Simulation summary

crystal; space group; theory; remark; result
Sn₃Se₄(0001) slab; R-3m, #166; RPBE; -; "adsorption energy of CO by RPBE -0.01 eV; adsorption energy of COOH by RPBE 0.49 eV; adsorption energy of CO less that of COOH by RPBE -0.50 eV"
Sc₅Ge₂(111) slab; C2/c, #15; PET-MAD, on structures that it relaxed and DFT didn't; on (111), with the saddle 0.61 eV below the gas; barrier to splitting gaseous NH3 by a learned potential, which relaxed the structures 0.00 eV
SrAg₂Bi₂(113) slab; P4/nmm, #129; r2SCAN+rVV10; -; surface energy 0.67 J/m²
Zr₄AlN₂(023) slab; Cmcm, #63; r2SCAN+rVV10; -; work function 3.49 eV